According to rev-vdW-DF2 with spin-orbit coupling, the SeWS/SWSe bilayer of Janus WSSe in the AbA BcB configuration (ε_xx = ε_yy = +4%, atomic planes listed from the bottom, A/B/C for anions and a/b/c for cations) (remark: not checked against measurements) has an energy difference between the two topmost valence bands at K of 89 meV and a ⟨φ⟩_top − ⟨φ⟩_bottom (layer averages of the electrostatic potential at the atoms) of -83.5 mV.